formula  space group  case  theory  result
TcAs4  Cc  (010) surface  r2SCAN  VBM depth below vacuum 4.89 eV
MoGeBi  P4/nmm  -  r²SCAN+rVV10  D$_{calc}$ 10.04 g/cc; E$_{compound}$ − E$_{competing}$ phases 304 meV/atom; cohesive energy 4.02 eV/atom; DOS at E$_F$ 0.53 per eV per atom
CoGePd  Cmcm  -  PBEsol  mean atomic volume 13.2 Å^3/atom
BaCo2GeO6  P-1  -  r²SCAN+U  calculated E$_g$ (direct) 2.75 eV